DFT results

GGA-PBEsol gives La2AgSi in Fm-3m a ΔEf of -0.43 eV atom⁻¹.
PET-OMat-S (machine-learned potential) gives B4P2AsSb in P3m1, no. 156 a ΔEf of 0.01 eV atom⁻¹.
PBEsol+D3(BJ) gives SrCaMgS3 in C2/c, no. 15 a ΔEf of -2.19 eV atom⁻¹.
HSE predicts that CaAg4Au in R3m, no. 160 has a ΔEf of -0.23 eV atom⁻¹.
r2SCAN+D3(BJ) gives ZrPt2S2Se4 in Cm, no. 8 a ΔEf of -0.84 eV atom⁻¹.
r²SCAN gives Fr2AgInCl6 in Fm-3m, no. 225 a ΔEf of -1.66 eV atom⁻¹.
PET-OMat-S (machine-learned potential) gives WCoCu in Imm2, no. 44 a ΔEf of 0.17 eV atom⁻¹.
GGA-PBEsol gives RuNiGaSi in Pmmm, no. 47 a ΔEf of -0.43 eV atom⁻¹.
r2SCAN+D3(BJ) gives CuAu-ordered CuAlSe2 in P-4m2 a ΔEf of -0.63 eV atom⁻¹.
vdW-DF2 predicts that Ba2AlSi in Amm2, no. 38 has a ΔEf of -0.38 eV atom⁻¹.
MACE-MPA-0+D3(BJ) (machine-learned potential) predicts that bismuth tantalate in I41/a, no. 88 has a ΔEf of -2.43 eV atom⁻¹.
DFT-LDA predicts that LiTaTe2 in P63/mmc, no. 194 has a ΔEf of -0.55 eV atom⁻¹.